When Ca3La3RuPd5Sn3 (space group Amm2) is calculated with r2SCAN meta-GGA, the enthalpy of formation is -0.74 eV atom⁻¹.

When Mg2NiMnO4 (space group P4/mmm) is calculated with r2SCAN+U, the enthalpy of formation is -2.30 eV atom⁻¹.

When GdHO (space group F-43m) is calculated with r2SCAN meta-GGA, the enthalpy of formation is -2.41 eV atom⁻¹.

We ran r2SCAN meta-GGA on BeNi6Ta (space group Fm-3m) and found that its enthalpy of formation is -0.20 eV atom⁻¹.

When Mg2O6SbSc (space group R-3) is calculated with r2SCAN meta-GGA, the enthalpy of formation is -2.71 eV atom⁻¹.

We ran r2SCAN meta-GGA on GaPtSn (space group F-43m) and found that its enthalpy of formation is -0.54 eV atom⁻¹.

When Co3Ga4Ni4Zn (space group P-3m1) is calculated with r2SCAN meta-GGA, the enthalpy of formation is -0.25 eV atom⁻¹.

When La2O6W (space group Ccce) is calculated with r2SCAN meta-GGA, the enthalpy of formation is -3.26 eV atom⁻¹. Measurements on La2O6W (phase not stated) find a formation enthalpy of -2807 kJ/mol, or -3.233 eV/atom.

We ran r2SCAN+rVV10 on Ag4Pd2Sn (space group Cmmm) and found that its enthalpy of formation is -0.19 eV atom⁻¹.

We ran r2SCAN+rVV10 on MnWSb7(BF4)7F36 (space group Cmm2) and found that its enthalpy of formation is -2.64 eV atom⁻¹.

When CsF6Ta (space group R-3m) is calculated with r2SCAN meta-GGA, the enthalpy of formation is -3.51 eV atom⁻¹.

We ran r2SCAN meta-GGA on N20Re10Zr3 (space group Pmma) and found that its enthalpy of formation is -0.51 eV atom⁻¹.